[r²SCAN] β-AlLiH4: first-stage gravimetric H2 release capacity = 5.31 %